Simulation summary

## Sr₃YZn₄(110) surface in P4/mmm, 10.6 Å film
r²SCAN results
surface energy: 0.68 J/m²

## Mg₂Rh₃In(110) surface in P4/mmm, 6.6 Å film
rev-vdW-DF2 results
remark: doubtful: it includes the strain energy of another functional's geometry
surface energy: 1.71 J/m²